Calculated properties

formula & space group & functional & K0 [GPa] \\
\hline
La2AgIn3 & P3m1, No. 156 & PET-OMAD-S (machine-learned potential) & 56 \\
TiTaMo2 & Fm-3m, No. 225 & DFT-LDA & 225 \\